Formula; Space group; System; Functional; Remark; Directionally averaged hole effective mass (harmonic mean) [m_e]; experiment
LiPN2; I-42d; -0.5% biaxial strain in the (001) plane; r2SCAN; -; 1.274; -
Bi2TaSbO8; Cm; -0.75% biaxial strain in the (010) plane; PBE; doubtful; 1.674; -
rutile TiO2; P42/mnm; +2.4% biaxial strain in the (110) plane, other dimensions held; PBEsol; -; 3.459; unstrained TiO2 (anatase, I41/amd): hole mass 0.8 m_e (298 K)
GaAl2P3; C222; -3% biaxial strain in the (010) plane, other dimensions held; LDA; -; 0.296; -